DFT results

Compound, System, Method, Remark, "Energy of the transition state less that on the clean surface, both relative to the gas [eV]"
conversion of surface-bound HCOOH to surface-bound COOH and one H adatom on Rh(111) with acac preadsorbed at an areal density of 1.9 nm⁻², "1.57 nm² cell, acac: acetylacetonate", r2SCAN+rVV10//rev-vdW-DF2, the same calculation in rev-vdW-DF2 missed its lab check on clean surfaces' barriers; the slab's lower magnetic state isn't used; the clean surface's value is doubtful; the clean surface's cell may differ in width, -0.19